## VCs3O4 (Imm2)
DFT (PBEsol) results
volume per atom: 23 Å³/atom

## PdCoSrO6 (P312)
N12 results
volume per atom: 13 Å³/atom